r2SCAN+rVV10 predicts that bis(cyclopentadienyl)dimethylhafnium adsorbed on a full inhibitor layer of trimethoxy(propyl)silane (bound by Si(nPr)(OMe)3 → SiC5H13O2* + CH2O* + ½ H2; 2.0 per nm²) on W (110), bare (slab cell with a surface area of 1.48 nm²) has a shortest distance from the molecule's C to an inhibitor's H of 2.62 Å, a z(Hf, precursor) − z(top heavy atom, undisturbed layer) of 0.8 Å and a net Bader charge on the adsorbed molecule of 0.01 e.